DFT results

Sc<sub>3</sub>Al in Pm-3m / DFT-PBEsol / V/N: 20.9 Å³/atom
C4F6 in R-3m / DD-PBE0 / theoretical minimum direct band gap: 11.02 eV
Mo2Ag2CoAl3 in P4mm / PBEsol+DMFT / theoretical band gap E<sub>g</sub>: 0.00 eV
Cu2CdSiS3Te in Cm / DFT (r2SCAN) / V/N: 21.1 Å³/atom
Ti3Rh6Fe2Ir in C2/m / DFT-PBEsol / density of states N(E) averaged over approximately E<sub>F</sub> ± 0.4 eV: 0.971 states/eV per atom / spin polarization near the Fermi level: -17.82 % / max. atomic spin moment m<sub>s</sub>: 2.310 μB
MgHgGe2P4 in I-4, +2.4% uniaxial strain along [001] / DFT (r2SCAN) / hole conductivity effective mass (directional harmonic mean): 0.228 m_e / median photon energy of the optical transitions: 3.916 eV / ΔE vs. the undeformed cell: 2.334 meV/atom / uniaxial stress σ (positive in tension): 1.487 GPa
Co<sub>2</sub>PtAl<sub>4</sub> in Imm2 / DFT-PBEsol / elastic-constant Debye temperature T<sub>D</sub>: 403.8 K
hexagonal Dy<sub>2</sub>O<sub>3</sub> / hybrid DFT (HSE06) (remark: doubtful) / theoretical band gap E<sub>g</sub>: 5.15 eV [lab value: Dy2O3 (Ia-3): band gap = 4.9 eV]